DFT results

Crystal & Space group & Theory & Formation enthalpy [eV/atom] & measured \\
\hline
cubic O4Pd3Sr & Pm-3n, #223 & DFT-HSE06 & -1.2 & - \\
monoclinic Mg2Te13 & C2, #5 & r²SCAN+rVV10 & -0.2 & - \\
rhombohedral SbSn2Te2 & R3m, #160 & r²SCAN+rVV10 & -0.2 & - \\
tetragonal CaO9V4 & P4/n, #85 & r²SCAN+U & -2.7 & - \\
ThGe4S6 & P-1 & r²SCAN+rVV10 & -0.7 & - \\
Co9S8 & Fm-3m & r²SCAN+rVV10 & -0.4 & formation enthalpy -192 kcal/mol, or -0.49 eV/atom (298 K) \\
tetragonal Co4Pt & I4/m, #87 & DFT-r2SCAN & 0.0 & - \\
trigonal Be2Ni3Zn & P-3m1, #164 & DFT-r2SCAN & -0.3 & - \\
trigonal GaMg6Si2 & P-3m1, #164 & DFT-r2SCAN & -0.2 & - \\
tetragonal CoS2Zn & I-42d, #122 & r²SCAN+rVV10 & -0.7 & - \\
orthorhombic BiTe5 & Cmcm, #63 & rev-vdW-DF2 & 0.0 & - \\
hexagonal CoGeMn2Te2 & P6_3/mmc, #194 & DFT-r2SCAN & -0.3 & - \\
monoclinic Cs3Ge3Lu2O16TaTe & Cm, #8 & r²SCANh & -2.4 & - \\
tetragonal Pb3SbTe2 & I4/mmm, #139 & r²SCAN+rVV10 & -0.3 & - \\
cubic Bi2Mg7Si2 & Fd-3m, #227 & DFT-r2SCAN & -0.2 & - \\
1T-PtS2 & - & rev-vdW-DF2 & -0.4 & formation enthalpy -26 kcal/mol, or -0.376 eV/atom (298 K) \\